1. Al4As4CdS (Cm): DFT-HSE06 calculated least direct gap 2.59 eV, calculated band gap with spin-orbit coupling 2.33 eV
2. F6Mg2Sn (P-31m): DFT-HSE06 calculated least direct gap 5.64 eV, calculated band gap with spin-orbit coupling 5.44 eV